DFT results

DFT-PBEsol predicts that the (0001) surface of ilmenite-type ZnSnO3 [R-3] (18.7 Å film) has an ionization potential of 6.91 eV.
DFT-r2SCAN gives the (100) surface of Ru3Al2B2 [Cmmm] (4.5 Å film) a surface energy of 2.97 J/m².
DFT-PBEsol predicts that a Gd substitutional on Nb in NbO [Pm$\bar{3}$m] (on 1 of 12 sublattice sites) (remark: doubtful) has a substitution energy of -0.20 eV.
DFT-HSE06 predicts that a two-dimensional (2D) nanosheet of SnPt$_2$Se$_6$ has an electron affinity of 3.99 eV.
DFT-HSE06 gives a Sn substitutional on vanadium in CsVCl$_6$ [F$\bar{4}$3m] (on 1 of 4 sublattice sites) (remark: doubtful) a net spin moment of the cell of 1 μB.
DFT-r2SCAN gives the (100) surface of CdZnS2 [P-4m2] (5.9 Å film) a surface energy of 0.53 J/m².
DFT-r2SCAN gives the (001) surface of Cu2ZrTe3 [C2/m] (7.1 Å film) a surface energy of 0.34 J/m².
r²SCAN+D3(BJ) predicts that a Hg substitutional on In in InGaP$_2$ [R$\bar{3}$m] (on 1 of 8 sublattice sites) (remark: doubtful: the moment doesn't fit the electron count, so bands are partly filled on this k-mesh) has a net spin moment of the cell of 0.532 μB and a largest spin moment on one atom of 0.053 μB.
PET-OMat-S (machine-learned potential) gives In$_3$Ga$_2$AlAs$_6$ [C2] a shear modulus (Hill average) of 29.90 GPa, a Young's modulus (Hill average) of 75.61 GPa, a Poisson's ratio (Hill average) of 0.264 and a Vickers hardness (empirical estimate) of 4.516 GPa.
DFT-r2SCAN gives Ga substituting for Si in akimotoite (MgSiO3) [R-3] (1 in 8) a lattice constant a of 4.773 Å, a lattice constant c of 13.59 Å, a mean distance from the doped site to its 6 nearest neighbours of 1.955 Å and a change in volume per atom of 1.971 %.
DFT-PBEsol predicts that NiPt$_2$I$_9$ [P321] has a formation energy of -0.24 eV per atom.
MS-B86bl gives a Pb substitutional on Ag (site 2 of 4) in AgAl [Fmm2] (on 1 of 12 sublattice sites) (remark: doubtful: it includes the strain energy of another functional's geometry) a substitution energy of 1.31 eV.